{"compound": "low-density amorphous InGaZnO4 (5.53 g/cm³)", "system": "24 Zn atoms, defect-free, quenched sample 3", "method": "r2SCAN", "remark": "such values missed their lab check; a learned potential made the glass", "mean size of the quadrupole coupling C_Q of ⁶⁷Zn (over all) [MHz]": 26.8, "mean size of the quadrupole coupling C_Q of ⁶⁷Zn (over the 3 bonded to 3 O) [MHz]": 52.5, "mean size of the quadrupole coupling C_Q of ⁶⁷Zn (over the 17 bonded to 4 O) [MHz]": 23.7, "mean size of the quadrupole coupling C_Q of ⁶⁷Zn (over the 4 bonded to 5 O) [MHz]": 20.9}
{"compound": "non-crystalline SiO2 with 4.1 surface OH groups per square nanometer", "system": "tricarbonyl(trimethylenemethane)ruthenium adsorbed on a full inhibitor layer of butylphosphonic acid (bound by BuPO3H2 + OH* → PC4H10O3* + H2O; 3.4 per nm²), less one molecule per cell,, 1.45 nm² cell", "method": "optB88-vdW//r2SCAN+rVV10", "remark": "not checked against measurements; one patch of a glass that a learned potential made; the slab has a lower form", "molecular adsorption energy (negative if bound) [eV]": -0.95}